Simulation summary

formula, symmetry, case, functional, remark, result
GaN, -, "nearest-neighbor Li_Ga–Zn_Ga pair, spin-polarized, total moment 2 μB at charge state +1 and 1 μB at charge state 0", HISS, such values missed their lab check, "vertical PL energy, conduction band electron captured by the defect at q = +1 1.96 eV; E_abs for hole photoemission to the valence band from q = +1 (vertical) 2.10 eV"
Ge, -, "nearest-neighbor B_Ge–V_Ge pair, spin-polarized, total moment 0 μB at charge state -1 and 1 μB at charge state -2", HISS, the spin is unsure; the pair isn't bound at some charges; such values missed their lab check, "vertical PL energy, conduction band electron captured by the defect at q = -1 0.39 eV; vertical defect-to-conduction-band transition energy, initial charge -2 0.61 eV; vertical PL energy, valence band hole captured by the defect at q = -2 0.46 eV; E_abs for hole photoemission to the valence band from q = -1 (vertical) 0.67 eV"
α-quartz GeO₂, -, "V_O defect, total magnetic moment 1 μB for q = +1 and 0 μB for q = 0, metastable configuration at q = 0", DD-r2SCAN, one charge is never the lowest (negative U); such values missed their lab check, "vertical PL energy, conduction band electron captured by the defect at q = +1 1.31 eV; vertical defect-to-conduction-band transition energy, initial charge 0 4.21 eV; vertical PL energy, valence band hole captured by the defect at q = 0 3.61 eV; E_abs for hole photoemission to the valence band from q = +1 (vertical) 6.52 eV"
anatase TiO2, I41/amd, "Co on Ti's site, net spin 3 μB at charge +2 and 2 μB at charge +1, in a metastable form at charge +1", DD-r2SCAN, the same atoms are lower as another defect; the spin is unsure; the host also self-traps holes; such values missed their lab check, "vertical PL energy, valence band hole captured by the defect at q = +1 0.35 eV; E_abs for hole photoemission to the valence band from q = +2 (vertical) 1.87 eV"
AlN, -, "Al_N defect, total magnetic moment 1 μB for q = +3 and 0 μB for q = +2, metastable configuration at q = +2", HSE06 hybrid DFT, one charge is never the lowest (negative U); such energies were too low in their lab check, "vertical PL energy, conduction band electron captured by the defect at q = +3 2.26 eV; vertical defect-to-conduction-band transition energy, initial charge +2 3.93 eV; vertical PL energy, valence band hole captured by the defect at q = +2 1.66 eV; E_abs for hole photoemission to the valence band from q = +3 (vertical) 3.34 eV"
α-Al₂O₃, -, "Mo_Al defect, spin-polarized, total moment 1 μB at charge state +2 and 2 μB at charge state +1", HSE06 hybrid DFT, such energies were too low in their lab check, "vertical PL energy, conduction band electron captured by the defect at q = +2 4.64 eV; vertical defect-to-conduction-band transition energy, initial charge +1 7.02 eV; vertical PL energy, valence band hole captured by the defect at q = +1 1.10 eV; E_abs for hole photoemission to the valence band from q = +2 (vertical) 3.47 eV"
beta-Si₃N₄, -, "nearest-neighbor V_N–Hᵢ pair, 3-fold Si-coordinated N site, mean distance 1.73 Å, total magnetic moment 0 μB for q = 0 and 1 μB for q = -1, metastable configuration for q = -1", r2SCAN meta-GGA, one charge is never the lowest (negative U); such energies were too low in their lab check, "vertical PL energy, conduction band electron captured by the defect at q = 0 0.10 eV; vertical defect-to-conduction-band transition energy, initial charge -1 1.68 eV; vertical PL energy, valence band hole captured by the defect at q = -1 3.31 eV; E_abs for hole photoemission to the valence band from q = 0 (vertical) 4.88 eV"
β-Ga2O3, C2/m, "Au on Ga's site, on the Ga site with 6 O neighbours at a mean 2.00 Å, net spin 0 μB at charge 0 and 1 μB at charge -1", HISS, the host also self-traps holes; such values missed their lab check, "vertical PL energy, valence band hole captured by the defect at q = -1 2.29 eV; E_abs for hole photoemission to the valence band from q = 0 (vertical) 5.35 eV"
GaAs, -, "Rh_Ga defect, spin-polarized, total moment 1 μB at charge state +1 and 2 μB at charge state 0", DD-r2SCAN, the spin is unsure; such values missed their lab check, "vertical PL energy, conduction band electron captured by the defect at q = +1 0.81 eV; vertical defect-to-conduction-band transition energy, initial charge 0 1.06 eV; vertical PL energy, valence band hole captured by the defect at q = 0 0.29 eV; E_abs for hole photoemission to the valence band from q = +1 (vertical) 0.54 eV"
C, Fd-3m, "N on C's site next to a vacancy of C, net spin 1 μB at charge 0 and 2 μB at charge -1", r2SCAN meta-GGA, may be a broken-symmetry spin state; such energies were too low in their lab check, "vertical PL energy, conduction band electron captured by the defect at q = 0 2.14 eV; vertical defect-to-conduction-band transition energy, initial charge -1 2.33 eV; vertical PL energy, valence band hole captured by the defect at q = -1 2.03 eV; E_abs for hole photoemission to the valence band from q = 0 (vertical) 2.22 eV"
4H-SiC, "P6₃mc, #186", "Sc replacing Si paired with vanadium replacing Si, kk configuration on Si sites, total magnetic moment 0 μ_B for q = 0 and 1 μ_B for q = -1, metastable configuration for q = 0", r2SCAN meta-GGA, such energies were too low in their lab check, "vertical PL energy, conduction band electron captured by the defect at q = 0 0.82 eV; vertical defect-to-conduction-band transition energy, initial charge -1 1.45 eV; vertical PL energy, valence band hole captured by the defect at q = -1 1.15 eV; E_abs for hole photoemission to the valence band from q = 0 (vertical) 1.78 eV"
monoclinic ZrO₂, -, "Au_Zr defect, total magnetic moment 1 μB for q = -2 and 0 μB for q = -3, metastable configuration at q = -3", HSE06 hybrid DFT, such energies were too low in their lab check, "vertical PL energy, conduction band electron captured by the defect at q = -2 0.33 eV; vertical defect-to-conduction-band transition energy, initial charge -3 3.12 eV"